[Ce(C$_2$O$_4$)(H$_2$O)$_7$]⁺(aq) ⇌ [Ce(C$_2$O$_4$)(OH)(H$_2$O)$_4$](aq) + 2 H$_2$O + H⁺(aq) (ligand, in any protonation state: oxalate) was studied in PBE0-D3(BJ)/SMD//B3LYP-D4 with 12 explicit outer waters (remark: the same calculation in ωB97M-V/SMD missed its lab check; the method's mean absolute error on like measurements is 2.2 log units), where its pKa value at 25 °C equals 4.7.

the aqueous deprotonation step [TeO(HO$_2$)$_2$(OH)$_3$]⁻ → [TeO$_2$(HO$_2$)$_2$(OH)$_2$]²⁻ + H⁺ (ligand, in any protonation state: peroxide) was studied in ωB97M-V/SMD//B3LYP-D4 with 12 explicit outer waters plus a DLPNO-CCSD(T) correction found without them (remark: the same calculation in ωB97M-V/SMD missed its lab check; the method's mean absolute error on like measurements is 1.9 log units), where its pKa value at 25 °C equals 9.1.

Within ωB97M-V/SMD//B3LYP-D4 with 12 explicit outer waters, the loss of H⁺ and H$_2$O from [Cr(C$_2$H$_8$NO)(OH)(H$_2$O)$_4$]³⁺ in aqueous solution, giving [Cr(C$_2$H$_6$NO)(H$_2$O)$_4$]²⁺ (ligand, in any protonation state: ethanolamine) (remark: this method missed its lab check; the method's mean absolute error on like measurements is 1.6 log units) is found to have a pKa value at 25 °C of 0.8 and a standard reaction Gibbs energy at 25 °C of 4.4 kJ/mol.

Within LC-ωPBE-D3(BJ)/SMD//B3LYP-D4 with no outer waters and a literature proton hydration energy, the acid ionization of [Ti(C$_3$H$_3$O$_4$)$_2$(OH)$_2$(H$_2$O)] to [Ti(C$_3$H$_2$O$_4$)$_2$(OH)(H$_2$O)]⁻ and H⁺ with loss of H$_2$O in aqueous solution (ligand, in any protonation state: malonate) (remark: the same calculation in ωB97M-V/SMD missed its lab check; the method's mean absolute error on like measurements is 4.1 log units) is found to have a pKa value at 25 °C of -3.4.

Within r²SCAN-D4/SMD//B3LYP-D4 with 12 explicit outer waters, the deprotonation of [Mn(C$_4$H$_4$O$_6$)(H$_2$O)$_3$] to [Mn(C$_4$H$_3$O$_6$)(H$_2$O)$_3$]⁻ and H⁺ in aqueous solution (ligand, in any protonation state: L-tartrate) (remark: the same calculation in ωB97M-V/SMD missed its lab check; the method's mean absolute error on like measurements is 2.6 log units) is found to have a pKa value at 25 °C of 5.4.

Within ωB97M-V/SMD//B3LYP-D4 with no outer waters and a literature proton hydration energy, [Co(C$_2$H$_7$NO)(H$_2$O)$_4$]³⁺(aq) ⇌ [Co(C$_2$H$_6$NO)(H$_2$O)$_4$]²⁺(aq) + H⁺(aq) (ligand, in any protonation state: ethanolamine) (remark: this method missed its lab check; the method's mean absolute error on like measurements is 4.1 log units) is found to have a pKa value at 25 °C of -6.0 and a standard reaction Gibbs energy at 25 °C of -34.5 kJ/mol.

the loss of H⁺ from [Co(CH$_2$N$_5$)(H$_2$O)$_5$]²⁺ to form [Co(CH$_2$N$_5$)(OH)(H$_2$O)$_4$]⁺ in aqueous solution (ligand, in any protonation state: 5-aminotetrazolate) was studied in r²SCAN-D4/SMD//B3LYP-D4 with 12 explicit outer waters (remark: the same calculation in ωB97M-V/SMD missed its lab check; the method's mean absolute error on like measurements is 2.6 log units; a ligand is largely a radical, so the oxidation state is only formal), where its pKa value at 25 °C equals -6.8.

the deprotonation of [Pb(C$_3$H$_2$O$_4$)(H$_2$O)$_3$] to [Pb(C$_3$H$_2$O$_4$)(OH)(H$_2$O)$_2$]⁻ and H⁺ in aqueous solution (ligand, in any protonation state: malonate) was studied in DLPNO-CCSD(T)/CBS//B3LYP-D4 plus ωB97M-V/SMD solvation with no outer waters and a literature proton hydration energy (remark: the same calculation in ωB97M-V/SMD missed its lab check; the method's mean absolute error on like measurements is 4.4 log units), where its pKa value at 25 °C equals 11.4.